DFT (r2SCAN) predicts that a Zn atom (bonded to 4 O at 1.91 to 2.01 Å) in amorphous In-Zn-O with In:Zn = 1:2 (pristine structure from quench run 5) (remark: such values missed their lab check; a learned potential made the glass) has a ⁶⁷Zn NQCC (C_Q) of -18.6 MHz and an EFG asymmetry parameter η of 0.27.
r2SCAN on HSE06 geometries gives a Sr–Ta defect pair (Sr_Zr–Ta_Zr) in monoclinic ZrO2 (charge 0, spin 1/2, about C1 symmetry, nucleus: Zr with 7 O at 1.98 to 2.47 Å, 2.1 Å from the atom with the most spin) (remark: this charge is never the stable one; the isotropic part lacks core polarization; in a test radical the isotropic part was over 25% off the all-electron value) a Zr-91 spin-dipolar hyperfine constant A_dip (A∥ = A_iso + 2A_dip) of -1.02 MHz.
r2SCAN+rVV10 gives orthorhombic antipolar Hf0.5Zr0.5O2 (space group No. 61, Pbca) containing strontium on 3.12% of its cation sites and charge-balancing oxygen vacancies on 1.56% of its O sites (film constrained in plane to the (001) net of the polar phase, biaxially strained by +3%, own lowest-energy orientation, alloy modeled by one Zr16Hf15SrO63 SQS) an average QTAIM atomic charge of Sr of 1.61 e, an average QTAIM atomic charge of Hf of 2.73 e, an average QTAIM atomic charge of Zr of 2.68 e and an average QTAIM atomic charge of O of -1.36 e.
hybrid DFT (HSE06) gives an In–H defect pair (In_Sn–H_i) in rutile SnO2 (charge +1, spin 1/2, about C1 symmetry, nucleus: Sn with 6 O at 2.00 to 2.17 Å, 2.17 Å from the atom with the most spin) a spin density integrated over the atom's Voronoi cell of -0.006 electrons, a net s-electron spin within the atom's projector augmented-wave sphere of -0.003 electrons, a l = 1 component of the spin population in the atom's PAW sphere of -0.006 electrons, a d-orbital spin population in the atom's PAW sphere of -0.003 electrons and a f-projected spin magnetization within the atom's PAW sphere of 0.001 electrons.
DFT (r2SCAN) predicts that a freestanding (10-10) thin film (t = 1.11 nm) of Al3 Ni2 [P-3m1, trigonal] (10-atomic-layer slab, Al termination on both surfaces, 300 K, current ∥ [1-210]) (remark: not checked against measurements) has a ballistic conductance divided by width (G_b/W) of 6.45 G₀/nm, a ballistic Landauer conductance per cross-sectional area G/A of 0.450 ×10¹⁵ S/m², a ballistic G/A as a fraction of the bulk value of 0.792 and a σ/σ_bulk in the constant relaxation time approximation with τ = τ_bulk of 0.708.
DFT (LDA) predicts that the polar Pca2₁ phase of ZrO2 with 12.5 cat.% Tb and compensating vacancies on 3.12% of O sites (mechanically free, single Zr28Tb4O62 SQS, monodomain, long axis as 1, polarization as 3, sign of P taken from the fluorite reference) (remark: not checked against measurements; a more distorted form of the stress-free polar phase is lower) has an elastic stiffness constant C11 of 325 GPa, an elastic stiffness constant C22 of 374 GPa, an elastic stiffness constant C33 of 385 GPa, an elastic stiffness constant C23 of 144 GPa, an elastic stiffness constant C13 of 135 GPa and an elastic stiffness constant C12 of 156 GPa.
r2SCAN ΔSCF predicts that an Al–Ti defect pair (Al_Zr–Ti_Hf) in ordered Hf0.5Zr0.5O2 [Pc, monoclinic] (polar orthorhombic phase, Hf and Zr in alternate (001) planes, charge -1, atom: Al with 6 O at 1.91 to 2.10 Å, part of the defect) (remark: such values missed their lab check, which had only other elements) has an Al 2p core-level shift with respect to Al_Hf in the -1 charge state of -0.07 eV, an initial-state term of ΔE_B(Al 2p) (reference: Al on the Hf site, defect charge -1) of -0.09 eV and an Al 2p XPS shift due to final-state effects (referenced to aluminum substituting for hafnium in the -1 charge state) of 0.02 eV.
DFT (r2SCAN) gives a Sc–Zn defect pair (Sc_Ga–Zn_Ga) in α-GaN (charge -1, atom: Sc with 4 N at 2.03 to 2.07 Å, part of the defect) a net Bader charge on Sc in the ground state of 1.86 e.
HSE06 ΔSCF on r2SCAN+rVV10 geometries predicts that an N atom (bonded to 2 C and Hf; one of 2 alike) of intact adsorbed Hf(NEtMe)4 on adsorbate-free In2O3(111) in the bixbyite structure (θ = 0.56 nm⁻²) (remark: not checked against measurements) has a N 1s BE shift with respect to N attached to 2 C and one Hf in gas-phase tetrakis(ethylmethylamino)hafnium of -0.09 eV.
HSE06 on r2SCAN geometries predicts that a Zn atom (bonded to 4 O at 1.87 to 2.06 Å) in amorphous In-Ga-Zn oxide (In:Ga:Zn = 1:3:6) (defect-free, quenched sample 7) (remark: such values missed their lab check; a learned potential made the glass) has a ⁶⁷Zn NQCC (C_Q) of 28.2 MHz.
HISS gives an O vacancy near the interface of orthorhombic Hf0.5Zr0.5O2(100) on amorphous SiO2 (5.0 Å into the amorphous SiO2 from interface 1, total charge 0, reaction: Si-Si + HF → Si-F + H-Si) (remark: one path at one site in one model; may include a change elsewhere in the stack; not checked against measurements) an activation energy of the forward reaction of 1.53 eV, a reverse activation energy of 3.21 eV and a reaction energy of -1.68 eV.
hybrid DFT (HSE06) predicts that S on O's site next to a vacancy of O in monoclinic HfO2 [P21/c] (charge +1, spin 1/2, on the O site with 3 Hf at a mean 2.08 Å and the O site with 3 Hf at a mean 2.08 Å, about C1 symmetry, nucleus: O with 4 Hf at 2.10 to 2.29 Å, 2.15 Å from the atom with the most spin) has a l = 1 component of the spin population in the atom's PAW sphere of 0.014 electrons.